Simulation summary

| formula | space group | theory | remark | bulk modulus divided by modulus of rigidity | longitudinal acoustic velocity [km/s] | transverse wave speed cT [km/s] | average elastic wave velocity vm [km/s] | ΘD [K] | κ_min [W/(m K)] |
|---|---|---|---|---|---|---|---|---|---|
| C₃S₃Sc₂Y₄ | C2/c, #15 | r2SCAN | - | 1.44 | 7.04 | 4.23 | 4.67 | 532 | 1.3 |
| Ca₃SrZn | Cm, #8 | r2SCAN | metallic, and in good metals electrons carry most of the heat | 1.88 | 3.73 | 2.08 | 2.32 | 205 | 0.39 |
| B₆Cr₂Nd | Immm, #71 | r2SCAN | metallic, and in good metals electrons carry most of the heat | 1.08 | 8.63 | 5.55 | 6.09 | 856 | 2.4 |
| PdPtSnSr | R3m, #160 | r2SCAN | metallic, and in good metals electrons carry most of the heat | 2.34 | 3.47 | 1.81 | 2.03 | 209 | 0.47 |
| Ge₇InTi₄ | I4̄m2, #119 | r2SCAN | metallic, and in good metals electrons carry most of the heat | 1.50 | 5.64 | 3.35 | 3.71 | 433 | 1.1 |
| CaMg11Zn | C2/m | r2SCAN | metallic, and in good metals electrons carry most of the heat | 1.51 | 5.96 | 3.53 | 3.91 | 408 | 0.89 |
| NiRhSn₄Sr₂ | Amm2, #38 | r2SCAN | metallic, and in good metals electrons carry most of the heat | 2.03 | 3.78 | 2.06 | 2.30 | 237 | 0.53 |
| BiCoS | P2₁3, #198 | r2SCAN | - | 1.43 | 4.74 | 2.85 | 3.16 | 361 | 0.86 |
| ZrCrSi | Pnma | r2SCAN | metallic, and in good metals electrons carry most of the heat | 1.41 | 6.51 | 3.93 | 4.34 | 508 | 1.2 |
| Al₂Ir₂Sr | P4/nmm, #129 | r2SCAN | metallic, and in good metals electrons carry most of the heat | 2.56 | 4.43 | 2.25 | 2.52 | 281 | 0.70 |
| panichiite (Cl₆H₈N₂Sn) | - | r2SCAN+rVV10 | - | 1.91 | 3.84 | 2.13 | 2.38 | 291 | 0.76 |
| In5Se6 | C2/m | r2SCAN+rVV10 | metallic, and in good metals electrons carry most of the heat | 1.92 | 3.71 | 2.06 | 2.29 | 233 | 0.51 |